* Zr<sub>4</sub>Co(010) (#72), 12.6 Å film: LDA work function 3.68 eV